DFT results

optPBE-vdW gives a neutral yttrium vacancy defect in YPd5Ga (P4/mmm, No. 123) (28-atom supercell, referenced to the pure elements) a formation energy of 5.36 eV.
hybrid DFT (HSE06) predicts that a neutral tellurium antisite on the zinc site (site 2 of 3) in Mg3Zn3S2Te4 (Cm, No. 8) (36-atom supercell, referenced to the pure elements) has a formation energy of 3.04 eV.
PET-OMat-S (machine-learned potential) predicts that a neutral hafnium antisite on the tin site (site 1 of 2) in a sheet of HfNbSn2S8 (36-atom supercell, referenced to the pure elements) has a formation energy of -3.41 eV.
DFT (PBEsol) gives a neutral ruthenium vacancy defect in HfRu2FeC (P4/mmm, No. 123) (30-atom supercell, referenced to the pure elements) (remark: doubtful) a formation energy of 1.50 eV.
SevenNet-0 (machine-learned potential) predicts that a neutral I vacancy in a sheet of Mg2MnI6 (36-atom cell, from the pure elements) has a formation energy of 1.43 eV.
BEEF-vdW gives a neutral germanium vacancy defect in ScNbGe (I4/mmm, No. 139) (30-atom supercell, referenced to the pure elements) (remark: doubtful: it includes the strain energy of another functional's geometry) a formation energy of 3.20 eV.
TPSS predicts that a neutral gold vacancy defect in SrAuBi (P63/mmc, No. 194) (24-atom supercell, referenced to the pure elements) (remark: doubtful: it includes the strain energy of another functional's geometry) has a formation energy of 0.28 eV.
MS0 predicts that a neutral phosphorus vacancy defect in SbP (R3m, No. 160) (Sb-rich limit, 32-atom supercell) (remark: doubtful: it includes the strain energy of another functional's geometry) has a formation energy of 1.63 eV.